harmonic transition-state theory on r2SCAN+rVV10//rev-vdW-DF2 gives decomposition of adsorbed CH3C(C)(CH3)NH2 to adsorbed CH3C(C)CH3 and adsorbed NH2 on the Ru(0001) surface (remark: the same calculation in rev-vdW-DF2 missed its lab check on barriers) a log10(k1/s⁻¹), forward step, T = 200 °C of 3.6, a log10(k1/s⁻¹), forward step, T = 300 °C of 5.4, a log10(k1/s⁻¹), forward step, T = 400 °C of 6.6 and a log10 of the site-normalized backward rate constant in s⁻¹ at unit coverages, 300 °C of 0.1.
harmonic transition-state theory on RPBE//rev-vdW-DF2 predicts that the dissociation of adsorbed Al(CH3)2Cl into adsorbed Al(CH3)2 and Cl on Rh(211) (remark: it probably has a faster way to split) has a log10(k1/s⁻¹), forward step, T = 200 °C of 11.5, a log10(k1/s⁻¹), forward step, T = 300 °C of 11.6, a log10(k1/s⁻¹), forward step, T = 400 °C of 11.7, a log10 of the site-normalized backward rate constant in s⁻¹ at unit coverages, 300 °C of 10.5 and a log10 of the reactive uptake coefficient per gas-surface collision at T = 300 °C of 0.0.
harmonic transition-state theory on optB88-vdW//rev-vdW-DF2 predicts that SiClI* → SiI* + Cl* on Ni/Si-terminated NiSi(111) (remark: the same calculation in rev-vdW-DF2 missed its lab check on barriers; the surface itself rearranges; a bond is so stretched that an adsorbate may be little more than its pieces; no saddle, as the path falls straight to the products; further bonds break past the saddle) has a log10(k1/s⁻¹), forward step, T = 200 °C of 10.3, a log10(k1/s⁻¹), forward step, T = 300 °C of 10.7 and a log10(k1/s⁻¹), forward step, T = 400 °C of 10.9.
harmonic transition-state theory on r2SCAN+rVV10//rev-vdW-DF2 gives splitting of chemisorbed CH3CH(CH3)CH3 into adsorbed CH3CH(CH2)CH3 and a hydrogen adatom on Al-terminated Al3Ti(110) (remark: the same calculation in rev-vdW-DF2 missed its lab check on barriers) a log10(k1/s⁻¹), forward step, T = 200 °C of -4.7, a log10(k1/s⁻¹), forward step, T = 300 °C of -1.7, a log10(k1/s⁻¹), forward step, T = 400 °C of 0.3, a log10 of the site-normalized backward rate constant in s⁻¹ at unit coverages, 300 °C of 3.5 and a log10 of the reactive uptake coefficient per gas-surface collision at T = 300 °C of -14.3.
harmonic transition-state theory on RPBE//rev-vdW-DF2 gives the step in which adsorbed CH3CHC(O)CHCCC and adsorbed O react to give adsorbed CH2CHC(O)CHCCC and adsorbed OH on Ir(211) a 200 °C forward rate constant per site at unit coverages, log10(k/s⁻¹) of -8.0, a 300 °C forward rate constant per site at unit coverages, log10(k/s⁻¹) of -4.4, a 400 °C forward rate constant per site at unit coverages, log10(k/s⁻¹) of -1.8 and a log10 of the site-normalized backward rate constant in s⁻¹ at unit coverages, 300 °C of -4.2.
harmonic transition-state theory on r2SCAN+rVV10//rev-vdW-DF2 gives MoO2Br2* + Si(CH3)3* → MoO2Br* + SiBr(CH3)3* on Mo(110) (remark: the same calculation in rev-vdW-DF2 missed its lab check on barriers; the saddle is only one stage's, and another may be higher; DFT didn't follow the whole path) a 200 °C forward rate constant per site at unit coverages, log10(k/s⁻¹) of -13.8, a 300 °C forward rate constant per site at unit coverages, log10(k/s⁻¹) of -8.9, a 400 °C forward rate constant per site at unit coverages, log10(k/s⁻¹) of -5.4 and a log10 of the site-normalized backward rate constant in s⁻¹ at unit coverages, 300 °C of 4.7.
harmonic transition-state theory on rev-vdW-DF2 predicts that the reaction AlFI* → AlI* + F* on Al/Rh-terminated RhAl(110) (remark: this method missed its lab check on barriers; a pose with a barely broken bond is lower) has a log10(k1/s⁻¹), forward step, T = 200 °C of 2.4, a log10(k1/s⁻¹), forward step, T = 300 °C of 4.2 and a log10(k1/s⁻¹), forward step, T = 400 °C of 5.4.
harmonic transition-state theory on RPBE//rev-vdW-DF2 predicts that the reaction CH2NH* → CH2* + NH* on Co/Si-terminated CoSi(100) has a log10(k1/s⁻¹), forward step, T = 200 °C of 0.1, a log10(k1/s⁻¹), forward step, T = 300 °C of 2.5, a log10(k1/s⁻¹), forward step, T = 400 °C of 4.1, a log10 of the site-normalized backward rate constant in s⁻¹ at unit coverages, 300 °C of 4.7 and a log10 of the reactive uptake coefficient per gas-surface collision at T = 300 °C of -5.3.